Computed values

hexagonal Sc₅Pt₃ in P6₃/mcm
functional: DFT (r2SCAN)
DOS at EF with SOC: 0.90 per eV per atom
cohesive energy Ec including the spin-orbit interaction: 5.52 eV atom⁻¹

tetragonal Sc₅PtZn₄ in P4/mmm
functional: DFT (r2SCAN)
DOS at EF with SOC: 0.67 per eV per atom
cohesive energy Ec including the spin-orbit interaction: 3.70 eV atom⁻¹

tetragonal Pd₄Pt₄Sb in I4/mmm
functional: DFT (r2SCAN)
DOS at EF with SOC: 0.84 per eV per atom

cubic ScHfCo₄ in F4̄3m
functional: DFT (r2SCAN)
DOS at EF with SOC: 0.90 per eV per atom
cohesive energy Ec including the spin-orbit interaction: 5.03 eV atom⁻¹

CaSbTe2F in P4/nmm
functional: r²SCAN+rVV10
DOS at EF with SOC: 0.017 per eV per atom

tetragonal TaPd₇ in I4/mmm
functional: DFT (r2SCAN)
DOS at EF with SOC: 0.34 per eV per atom

HfMnCo2 in Fm-3m
functional: DFT (r2SCAN)
DOS at EF with SOC: 0.38 per eV per atom
cohesive energy Ec including the spin-orbit interaction: 4.97 eV atom⁻¹

tetragonal SrTaIr in P4/nmm
functional: DFT (r2SCAN)
DOS at EF with SOC: 0.69 per eV per atom

cubic ScCoPtIn in F4̄3m
functional: DFT (r2SCAN)
DOS at EF with SOC: 0.27 per eV per atom

monoclinic CoNi₂Bi₂S₂ in C2/m
functional: DFT (r2SCAN)
DOS at EF with SOC: 0.40 per eV per atom

tetragonal Pd₅InSn in P4/mmm
functional: DFT (r2SCAN)
DOS at EF with SOC: 0.26 per eV per atom

monoclinic PtZnGa in Cm
functional: DFT (r2SCAN)
DOS at EF with SOC: 0.35 per eV per atom

tetragonal TaNi₆Ga in P4/mmm
functional: DFT (r2SCAN)
DOS at EF with SOC: 0.16 per eV per atom

Pd2PtAg9 in P4/mmm
functional: DFT (r2SCAN)
DOS at EF with SOC: 0.30 per eV per atom

orthorhombic Ca₂Au₃P in Pmm2
functional: DFT (r2SCAN)
DOS at EF with SOC: 0.36 per eV per atom

PrPt2 in Fd-3m
functional: DFT (r2SCAN)
DOS at EF with SOC: 0.25 per eV per atom

monoclinic TaNb₂Te₆ in Cm
functional: r²SCAN+rVV10
DOS at EF with SOC: 0.36 per eV per atom

HfZr2NiCu2In3 in Amm2
functional: DFT (r2SCAN)
DOS at EF with SOC: 0.41 per eV per atom

rhombohedral K₃PbNp₃S₈ in R3̄m
functional: r²SCAN+rVV10
DOS at EF with SOC: 0.33 per eV per atom

Nb6RuPt in Pm-3
functional: DFT (r2SCAN)
DOS at EF with SOC: 0.58 per eV per atom
cohesive energy Ec including the spin-orbit interaction: 6.54 eV atom⁻¹

monoclinic Sc₄Pt₂Zn₅ in P2/m
functional: DFT (r2SCAN)
DOS at EF with SOC: 0.54 per eV per atom
cohesive energy Ec including the spin-orbit interaction: 3.68 eV atom⁻¹

monoclinic Ag₅Au₇ in C2/m
functional: DFT (r2SCAN)
DOS at EF with SOC: 0.26 per eV per atom

tetragonal Y₂AgBi₄ in P4̄m2
functional: r²SCAN+rVV10
DOS at EF with SOC: 0.42 per eV per atom

orthorhombic LaY₄Bi₅ in Immm
functional: r²SCAN+rVV10
DOS at EF with SOC: 0.16 per eV per atom